Computed values

[LDA] Cd2Zn3S4Se in Imm2: calculated energy band gap = 1.2 eV
[MS2] IrHfLiGe in F-43m, no. 216, keeping the LiHfIrSi lattice: calculated energy band gap = 1.5 eV